At the DFT (r2SCAN) level, interstitial H in amorphous In-Ga-Zn oxide (In:Ga:Zn = 1:1:2) (charge +1, as a hydroxyl whose O is bonded to Ga at 1.87 Å, In at 2.16 Å, with the next O 1.56 Å from H) (remark: a learned potential made the glass; this method's wavenumbers just missed their lab check) shows a harmonic O-H stretching frequency of 2856 cm^-1, an O–H bond length of 1.007 Å and a Q$_{B}$(H) of 0.63 e.
According to r2SCAN-D4//ωB97X-D3(BJ), the reactant complex of the gas-phase abstraction Ru(PhEt)(chd) + CH3 → Ru(cyclo[CH2CHCHCHCHCH])(PhEt) + CH4 (doublet; PhEt: ethylbenzene, chd: 1,3-cyclohexadiene) (remark: not checked against measurements) has a H(298 K) − ΣH(free reactants, 298 K) of -3.3 kJ mol⁻¹.
According to DFT (r2SCAN), a substitutional S impurity paired with Ni in an interstitial position in Si (silicon) (spin-polarized, total moment 0 μB at charge state 0 and 1 μB at charge state -1, not the lowest-energy structure but a metastable one at charge state 0) (remark: it has rearranged away from the named sites; such barriers missed their lab check, and real ones can be far lower) has an electron capture barrier E$_{b}$ (classical, CCD, initial charge state q = 0) of 0.06 eV, a Marcus electron-capture barrier, q = 0 of 0.07 eV and a hole capture barrier from Marcus theory (initial charge state -1) of 0.64 eV.
At the r2SCAN+rVV10//rev-vdW-DF2 level, dissociation of adsorbed SiCl$_{2}$F$_{2}$ into SiCl$_{2}$F* and F* on Si-terminated CoSi$_{2}$(111) (remark: the same calculation in rev-vdW-DF2 missed its lab check) shows an energy barrier for the surface reaction from the adsorbed initial state of 1.18 eV and an E$_{TS}$ relative to the gas-phase reactant of 0.84 eV.